Calculated properties

Rb<sub>4</sub>Sn<sub>9</sub> (I4mm) was studied in mBJ, where its calculated excess of the least direct gap over the band gap in mBJ equals 0.14 eV.

YCuTe<sub>2</sub> (P3m1) was studied in mBJ, where its calculated excess of the least direct gap over the band gap in mBJ equals 0.73 eV.

KInSn2 (P212121) was studied in mBJ, where its calculated excess of the least direct gap over the band gap in mBJ equals 0.13 eV.

Within mBJ, CaAgP (P-62m) is found to have a calculated excess of the least direct gap over the band gap in mBJ of 0.00 eV.